Calculated properties

At the DFT (r2SCAN) level, AgAuGa6Ti8 (I4/mmm, tetragonal) shows a volume per atom of 15.8 A^3/atom.
At the HSE03 level, neutral Pt_{Te} in PtTe2Ti6 (P-62m, hexagonal) (27-atom cell) shows a mean density of states in a window of roughly ±0.4 eV centred on EF of 0.673 states/eV per atom.
According to r²SCAN+D4, I_{Te} (site 3 of 5) in a sheet of Ga4In2SeTe5 (1 in 15) (remark: doubtful) has a substitutional energy of 0.75 eV.
According to r²SCAN+rVV10, Au substituting for Ta in M-type LuTaO4 (C2/c) (1 in 4) (remark: doubtful: it includes the strain energy of another functional's geometry) has a substitutional energy of 12.69 eV.
At the DFT (r2SCAN) level, the (110) surface plane of Nb3V (Fm-3m, cubic) (9.1 Å film) shows a mean density of states in a window of roughly ±0.2 eV centred on EF of 1.392 states/eV per atom.
At the r²SCAN+D3(BJ)-ATM level, the (110) surface of Mg2ZnN2 (I4/mmm) (11.1 Å film) shows a calculated min. direct gap of 1.243 eV.
At the hybrid DFT (HSE06) level, Co2Sn3 (P63/mmc, hexagonal) (remark: doubtful: it includes the strain energy of another functional's geometry) shows a ΔEf of 0.22 eV per atom.
At the DFT (r2SCAN) level, O6PbRu2Ti (R3, rhombohedral) shows a lattice parameter a of 5.333 Å and a lattice parameter c of 14.32 Å.
At the rev-vdW-DF2 level, the (101) surface plane of GaPtSi (P4/nmm, tetragonal) (10.1 Å film) shows a calculated E_gap of 0.00 eV.
At the DFT (r2SCAN) level, FeCo4NiPd2 (Cm) shows a calculated density of 9.638 g/cm³, a ⟨dNN⟩ of 2.489 Å, a lattice parameter a of 8.893 Å, a length of lattice vector b of 5.197 Å, a lattice parameter c of 8.875 Å and a conventional unit cell angle β of 108.9 degrees.
At the PBEsol+DMFT level, Mg_{Zn} in AsNiZn (F-43m, cubic) (1 in 8) shows a long-time d-shell moment in the paramagnet (maximum over sites) of 0.052 μ_B and a maximum equal-time d-shell moment of 0.946 μ_B.
At the DFT-PBEsol level, the (110) surface plane of AgAuScY (P4mm, tetragonal) (4.9 Å film) shows a mean density of states in a window of roughly ±0.2 eV centred on EF of 0.922 states/eV per atom.
At the PET-OMAD-S (machine-learned potential) level, Al4As2CdP2S (Pm, monoclinic) shows a volume per atom of 22.1 A^3/atom.
At the DFT-PBEsol level, the (010) surface plane of CdInLiSe3 (Cm, monoclinic) (10.5 Å film) shows a surface formation energy of 0.38 J/m2.
According to MACE-MPA-0 (machine-learned potential), NbPtTa4 (Amm2, orthorhombic) (remark: doubtful: the cell and its end members may not have kept one structure) has a ΔH_mix relative to Nb5Pt (Cmmm) and Ta5Pt (Cmmm) of -15.79 meV atom⁻¹.
According to BLYP, a (110) film of PdAl (about 10 Å thick, with In for the outermost Al) (remark: doubtful) has a mean density of states in a window of roughly ±0.2 eV centred on EF of 0.400 states/eV per atom.
At the WC level, the (100) surface plane of Ca4S5Sr (C2/m, monoclinic) (11.6 Å film) shows a calculated E_gap of 1.58 eV.
According to rMS-RPBEl, Pb_{Al} (next to 6 Al and 6 Mn) in Al2Mn (Cmcm, orthorhombic) (1 in 24) (remark: not the ground state) has a mean density of states in a window of roughly ±0.4 eV centred on EF of 0.467 states/eV per atom, a spin polarisation near the Fermi level of -30.61 %, a net spin magnetic moment per cell of 25.34 μ_B and a highest spin magnetic moment among all atomic sites of 2.476 μ_B.
According to DFT (r2SCAN), In substituting for Mg (site 1 of 2) in MgCdTe2 (R3m) (1 in 8) has a lattice parameter a of 4.630 Å, a lattice parameter c of 45.26 Å, an average distance from the dopant site to its 4 nearest neighbors of 2.962 Å and a relative change in volume per atom of 1.393 %.
At the hybrid DFT (HSE06) level, the (110) surface plane of AlCo2Si (P4/mmm, tetragonal) (3.8 Å film) (remark: doubtful) shows a total magnetic moment per atom of 0.67 Bohr magnetons per atom.
At the hybrid DFT (HSE06) level, the (001) surface plane of C3Hf2Ta2 (C2/m, monoclinic) (15.9 Å film) shows a workfunction of 3.90 eV.
According to DFT-PBEsol, neutral Cd_{Se} (next to 2 Cd and 4 Sn) in CdSe5Sn4 (I4, tetragonal) (30-atom cell) has an average nearest-neighbor outward relaxation at the defect site of 0.011 Å and a maximum atomic displacement in the host lattice of 0.101 Å.
At the r²SCAN+D3(BJ) level, an isolated sheet of ReS3SeW (Cm, monoclinic) (1 layer) shows a mean density of states in a window of roughly ±0.2 eV centred on EF of 0.504 states/eV per atom.
At the DFT (r2SCAN) level, a (0001) film of Pd3Ni (about 9 Å thick, with Zn for the outermost Pd) shows a workfunction of 4.66 eV.